Simulation summary

1. (100)-oriented BeNaP surface (P4/nmm, #129), thickness t = 11.2 Å: HSE06 ionization energy 4.01 eV
2. CrAu3 (I4/mmm), neutral Cr interstitial, 32-atom cell: PBEsol density of states within about 0.4 eV of the Fermi energy 0.397 states/eV per atom, electron spin polarization in an energy window around EF 3.00 %, total spin magnetic moment of the cell 3.841 μ_B, largest local spin magnetic moment μ_spin 3.733 μ_B
3. CsRbInBr5 (Pmmm): PBEsol+D3 (remark: doubtful) harmonic mean of the directional hole effective masses 1.003 m0
4. SnMnMg (P4/nmm, #129), In dopant on a Sn site, 1/8 substitution: PBEsol+DMFT maximum long-time d-shell magnetic moment in the paramagnetic phase 3.474 μ_B, maximum instantaneous local moment of a d shell 3.621 μ_B